hydrogen interstitial in low-density a-InGaZnO₄ with a density of 5.24 g cm⁻³, 168-atom sample no. 8 by DD-PBE0 + transition-state theory with r2SCAN prefactors (remark: a learned potential made the glass; the activation energy is too high, to judge by measurements) -> activation energy of the defect's diffusivity (charge +1, 100 to 400 °C) 1.54 eV, log10 of the diffusivity's Arrhenius prefactor in cm²/s (charge +1, 100 to 400 °C) -2.0
O vacancy in amorphous In–Ga–O with a cation ratio In:Ga of 1:2, 180-atom sample no. 6 by HSE06 (relaxed in HSE06) + transition-state theory with r2SCAN prefactors (remark: a learned potential made the glass; not checked against measurements; corrected for the glass's own relaxation) -> activation energy of the defect's diffusivity (charge +2, 100 to 400 °C) 1.59 eV, log10 of the diffusivity's Arrhenius prefactor in cm²/s (charge +2, 100 to 400 °C) -0.7
hydrogen interstitial (H_i) in a-In-Ga-Zn-O with In:Ga:Zn = 1:2:1, 171-atom sample no. 7 by HSE06 (relaxed in HSE06) + transition-state theory with r2SCAN prefactors (remark: a learned potential made the glass; the activation energy is too high, to judge by measurements) -> activation energy of the defect's diffusivity (charge +1, 100 to 400 °C) 1.12 eV, log10 of the diffusivity's Arrhenius prefactor in cm²/s (charge +1, 100 to 400 °C) -1.6
interstitial H in amorphous In-Ga-Zn oxide (In:Ga:Zn = 2:2:1), 168-atom sample no. 6 by HISS + transition-state theory with r2SCAN prefactors (remark: a learned potential made the glass; the activation energy is too high, to judge by measurements; corrected for the glass's own relaxation) -> activation energy of the defect's diffusivity (charge +1, 100 to 400 °C) 1.20 eV, log10 of the diffusivity's Arrhenius prefactor in cm²/s (charge +1, 100 to 400 °C) -1.8
O vacancy in amorphous In–Ga–O with a cation ratio In:Ga of 2:1, 180-atom sample no. 5 by HISS + transition-state theory with r2SCAN prefactors (remark: a learned potential made the glass; not checked against measurements; corrected for the glass's own relaxation) -> activation energy of the defect's diffusivity (charge +2, 100 to 400 °C) 1.03 eV, log10 of the diffusivity's Arrhenius prefactor in cm²/s (charge +2, 100 to 400 °C) -2.4
H at an interstitial site in amorphous Ga-Zn oxide (Ga:Zn = 5:1 at. ratio), 174-atom sample no. 5 by HISS + transition-state theory with r2SCAN prefactors (remark: a learned potential made the glass; the activation energy is too high, to judge by measurements) -> activation energy of the defect's diffusivity (charge +1, 100 to 400 °C) 1.13 eV, log10 of the diffusivity's Arrhenius prefactor in cm²/s (charge +1, 100 to 400 °C) -2.0
an O vacancy in amorphous In-Zn oxide (In:Zn = 2:1), 168-atom sample no. 4 by DD-PBE0 + transition-state theory with r2SCAN prefactors (remark: a learned potential made the glass; not checked against measurements) -> activation energy of the defect's diffusivity (charge +2, 100 to 400 °C) 1.16 eV, log10 of the diffusivity's Arrhenius prefactor in cm²/s (charge +2, 100 to 400 °C) -1.0
oxygen vacancy (V_O) in amorphous indium gallium zinc oxide with In:Ga:Zn = 1:1:2, 162-atom sample no. 8 by HSE06 (relaxed in HSE06) + transition-state theory with r2SCAN prefactors (remark: a learned potential made the glass; not checked against measurements; corrected for the glass's own relaxation) -> activation energy of the defect's diffusivity (charge +2, 100 to 400 °C) 0.98 eV, log10 of the diffusivity's Arrhenius prefactor in cm²/s (charge +2, 100 to 400 °C) -2.4